{"compound": "SbOCl", "space_group": "Pnma, no. 62", "method": "r2SCAN meta-GGA", "electronic part of the relative permittivity at the r²SCAN level": 3.72}
{"compound": "NaAuF4", "space_group": "P4/mcc, no. 124", "method": "r2SCAN meta-GGA", "crystallographic density Dx [g/cm^3]": 5.69, "E_compound − E_competing phases [meV per atom]": 67, "cohesive energy per atom [eV per atom]": 3.18, "observed": "NaAuF4 (KBrF4 type, I4/mcm): density = 5.88 g/cm³ (powder, X-ray density)"}